Within TASK, Se3Zr [Cmcm, no. 63] (at 4.5 GPa) is found to have a computed band gap of 0.23 eV. As measured, Se3Zr (Se3Zr type, P21/m) at ambient pressure has an optical gap of 1.25 eV.
Within r²SCAN, CuFe2Ni3 [P4/mmm, no. 123] (-0.75% biaxial strain in the (110) plane) is found to have a computed band gap of 0.00 eV.
Within GGA-PBEsol, H6MnNaRb2 [P-3m1, no. 164] (remark: doubtful: the gap is so narrow that the bands may be crossed or inverted) is found to have a computed band gap of 0.02 eV.
H2LaO4Yb [Pm, no. 6] (-1.6% biaxial strain in the (100) plane) was studied in RS-DDH (remark: 4f levels left out), where its computed band gap equals 6.27 eV.